Crystal  Space group  Functional  Remark  Formation energy referenced to the R3m phases of HgZn4Se3Te2 and HgZn4S3Te2 [meV atom⁻¹]
Hg2Zn8SeS5Te4  R3m  r2SCAN+SOC  doubtful: it includes the strain energy of another functional's geometry  2.485